Calculations on Pd2InSb in P-6m2, #187 with r2SCAN yield a N(EF) including spin-orbit coupling of 0.47 per eV per atom. With r2SCAN, we obtain for La4RuIr in C2/c, #15 a N(EF) including spin-orbit coupling of 0.81 per eV per atom and an E_coh (SOC) of 5.11 eV per atom.